## amorphous In-Ga-O with In:Ga = 3:1, In atom (bonded to 5 O; to 6 O without the defect; 2.64 Å from the defect) at interstitial H (charge -1; as a hydroxyl; nearest metals In at 2.6 Å, In at 2.6 Å, In at 2.7 Å, Ga at 2.8 Å and Ga at 2.9 Å)
r²SCAN results
remark: not checked against measurements; a learned potential made the glass; it may ionize in a larger cell; metals trap two of the electrons, and in HSE06 such forms are almost never as stable as charge +1; without the cell's charged background, about 0.2 eV higher per unit of positive charge; with the core hole its sign may differ
In 1s binding energy shift in the initial-state approximation, relative to the In mean in the pristine film: -0.21 eV
initial-state In 1s core-level binding energy shift relative to the same atom in the defect-free structure: -0.03 eV

## 4H-SiC(0001), with one H on each top Si atom, etch step (*C)3SiH + HF(g) → (*C)2SiHF + *CH (HF breaking the Si-C back bond), 0.98 nm² cell
r2SCAN+rVV10 results
remark: not checked against measurements; on the hexagonally stacked one of this polytype's two terraces
initial-state adsorption energy E_ad (negative for binding): -0.10 eV
relative energy of the product (separated reactants = 0): 0.49 eV